Computed values

rhombohedral Zr₂W₂C₃ (space group R3m, no. 160), neutral W vacancy (site 1 of 2), 28-atom supercell, elemental reference states / SevenNet-l3i5 (machine-learned potential) / E_f: 3.77 eV
Cu2Sb-type MnAlGe, neutral Al vacancy, 24-atom supercell, elemental reference states / DFT (PBEsol) / E_f: 1.46 eV
Sn2S3Se (space group P3m1), neutral S vacancy (site 1 of 3), 24-atom cell, from the pure elements / DFT (LDA) (remark: doubtful: it includes the strain energy of another functional's geometry) / E_f: 1.81 eV
trigonal ordered HfS₀.₅SeTe₀.₅ (space group P3m1, no. 156), neutral Se vacancy (site 1 of 2), 24-atom supercell, elemental reference states / r2SCAN+D3(BJ) / E_f: 4.32 eV
rhombohedral ordered GaAs₀.₅Sb₀.₅ (space group R3m, no. 160), neutral Ga vacancy (next to 4 As), 32-atom supercell, elemental reference states / r2SCAN+D3(BJ)-ATM (remark: doubtful: it includes the strain energy of another functional's geometry) / E_f: 3.30 eV
cubic NbC, neutral C vacancy, 54-atom cell, C-rich growth conditions / MACE-MPA-0 (machine-learned potential) / E_f: -0.16 eV
hexagonal PbHCl (space group P6₃/mmc, no. 194), neutral H vacancy, 24-atom supercell, elemental reference states / DFT (PBEsol) / E_f: -0.26 eV
triclinic Na₄SiO₄ (space group P1̄, no. 2), neutral Na vacancy (site 1 of 4), 36-atom supercell, elemental reference states / DFT (PBEsol) / E_f: 3.65 eV
monoclinic ordered MoS₀.₅Se₀.₂₅Te₁.₂₅ (space group Pm, no. 6), neutral Te vacancy (site 4 of 5), 24-atom supercell, elemental reference states / DFT (LDA) (remark: doubtful: it includes the strain energy of another functional's geometry) / E_f: 2.80 eV
hexagonal GeSb₄Te₇ (space group P3̄m1, no. 164), neutral Te vacancy (site 2 of 4), 36-atom supercell, elemental reference states / DFT (LDA) / E_f: 1.69 eV
orthorhombic TiIrO₄ (space group Cmmm, no. 65), neutral Ti vacancy, 24-atom supercell, elemental reference states / DFT (r2SCAN) (remark: doubtful: it includes the strain energy of another functional's geometry) / E_f: 10.59 eV
hexagonal ordered Pd₂Ge₀.₅Si₀.₅ (space group P6̄, no. 174), neutral antisite Ge on the Si sublattice (site 2 of 2), 36-atom supercell, elemental reference states / PET-OMAD-S (machine-learned potential) / E_f: 0.73 eV
Ba2SbVO6 (space group P4/mmm), neutral Cu interstitial, 30-atom cell, from the pure elements / vdW-DF-cx (remark: doubtful: it includes the strain energy of another functional's geometry) / E_f: 4.17 eV
ZrNCl (space group R-3m), neutral N vacancy, 24-atom cell, from the pure elements / MACE-MPA-0+D3(BJ) (machine-learned potential) / E_f: 3.70 eV
triclinic Li₄SiO₄ (space group P1̄, no. 2), neutral Li vacancy (site 1 of 4), 54-atom supercell, elemental reference states / DFT (PBE) / E_f: 4.63 eV
trigonal ordered WS₀.₅Se₁.₅ (space group P3m1, no. 156), neutral Se vacancy (site 1 of 3), 24-atom supercell, elemental reference states / TPSS (remark: doubtful: it includes the strain energy of another functional's geometry) / E_f: 2.84 eV
rhombohedral Ba₂Hf₇O₁₆ (space group R3̄, no. 148), neutral O vacancy (site 3 of 4), 25-atom supercell, elemental reference states / optB88-vdW (remark: doubtful: it includes the strain energy of another functional's geometry) / E_f: 6.70 eV
alpha2-Ti₃Al, neutral interstitial H, 24-atom cell, Al-rich growth conditions / DFT (PBEsol) / E_f: -0.83 eV
Hf3CN2 (space group P-3m1), neutral Hf vacancy (next to 3 C and 3 N), under +0.8% of biaxial strain in the (0001) plane ({111} on the underlying cubic axes), 24-atom cell, from the pure elements / DFT (PBE) / E_f: 4.31 eV
CrB-type NiB, neutral Ni vacancy, 24-atom cell, B-rich growth conditions / DFT (r2SCAN) (remark: doubtful: it includes the strain energy of another functional's geometry) / E_f: 1.34 eV
Cd4Hg2SSe5 (space group Cm), neutral Cd vacancy (site 1 of 4), 36-atom cell, from the pure elements / PET-MAD-S 1.6+D3(BJ) (machine-learned potential) / E_f: 3.07 eV
tetragonal ordered YTiGe₀.₅Si₀.₅ (space group P4mm, no. 99), neutral antisite Ti on the Y sublattice (next to 1 Ge, 4 Si and 4 Ti), 24-atom supercell, elemental reference states / SevenNet-l3i5 (machine-learned potential) / E_f: 0.59 eV
monoclinic Au₃Ag₃In₂ (space group P2, no. 3), neutral In vacancy, 32-atom supercell, elemental reference states / DFT (r2SCAN) / E_f: 0.16 eV
InGa2AsSb2 (space group P3m1), neutral As-on-Ga antisite (next to 4 Sb), 24-atom cell, from the pure elements / DFT (LDA) (remark: doubtful: it includes the strain energy of another functional's geometry) / E_f: 1.27 eV
tetragonal Zr₂As₃Se (space group P4mm, no. 99), neutral As vacancy (5-fold site), 24-atom supercell, elemental reference states / DFT (PBEsol) / E_f: 2.58 eV
trigonal Ta₂NbC₃ (space group P3̄m1, no. 164), neutral antisite Ta on the Nb sublattice, 24-atom supercell, elemental reference states / DFT (PBEsol) / E_f: -0.04 eV
chalcopyrite MgSiN2 (space group I-42d), neutral N vacancy, 32-atom cell, from the pure elements / MS2 (remark: doubtful: it includes the strain energy of another functional's geometry) / E_f: 5.46 eV
zeta-Nb₂O₅, neutral O vacancy (next to 2 Nb), 28-atom cell, O-rich growth conditions / DFT (PBE) / E_f: 5.75 eV
Fe6GaBi (space group P-6m2), neutral Fe vacancy (site 2 of 2), 24-atom cell, from the pure elements / DFT (r2SCAN) (remark: doubtful: it includes the strain energy of another functional's geometry) / E_f: 0.19 eV
C14 ZrAl2 (space group P63/mmc), neutral Al-on-Zr antisite, 36-atom cell, Al-rich / WC (remark: doubtful: it includes the strain energy of another functional's geometry) / E_f: 0.51 eV
monoclinic SiGe₂N₄ (space group P2₁/m, no. 11), neutral N vacancy (site 3 of 4), 28-atom supercell, elemental reference states / MACE-MPA-0 (machine-learned potential) / E_f: 3.53 eV
orthorhombic ScVSi₂ (space group Pmn2₁, no. 31), neutral antisite vanadium on the Si sublattice (next to 4 Sc, 2 Si and 3 V), 32-atom supercell, elemental reference states / rev-vdW-DF2 (remark: doubtful: it includes the strain energy of another functional's geometry) / E_f: 1.93 eV